1. Ba4Ni7PtP12 (space group P-1): r2SCAN meta-GGA (remark: doubtful: it includes the strain energy of another functional's geometry) formation energy -0.81 eV per atom
2. Pd2Si (palladium silicide) (space group P-62m, No. 189): DFT-LDA formation energy -0.76 eV per atom [measured: formation enthalpy -240 kJ/mol (298 K)]
3. magnesium copper gold oxide (Mg8CuAuO10) (space group P4/m, No. 83): MACE-MPA-0 (machine-learned potential) formation energy -2.23 eV per atom
4. SnGe2Te3 (space group P2_1/m, No. 11): MACE-MPA-0 (machine-learned potential) formation energy -0.13 eV per atom
5. MnP-type zirconium monotelluride: SevenNet-0 (machine-learned potential) formation energy -0.88 eV per atom
6. BaBiLiSSe2 (space group Cmcm, No. 63): DFT (PBEsol) formation energy -1.23 eV per atom
7. platinum nickel telluride (Pt2NiTe6) (space group P-31m, No. 162): r2SCAN meta-GGA (remark: doubtful: two programs disagree under PBEsol) formation energy -0.37 eV per atom
8. Ti-Nb-Mn-Ru compound TiNbMnRu (space group F-43m, No. 216): r2SCAN meta-GGA formation energy -0.36 eV per atom
9. Nb2WS6 (space group C2/m): r2SCAN meta-GGA (remark: doubtful: it includes the strain energy of another functional's geometry) formation energy -1.02 eV per atom
10. Zr3AlSe (space group Cmcm): HSE06 hybrid DFT formation energy -0.79 eV per atom
11. Sr4Ni4Sb3AsN2 (space group P1): r2SCAN meta-GGA formation energy -0.69 eV per atom
12. Zr-Mn-Pt compound ZrMnPt2 (space group I4/mmm, No. 139): HSE06 hybrid DFT (remark: doubtful: it includes the strain energy of another functional's geometry) formation energy -0.99 eV per atom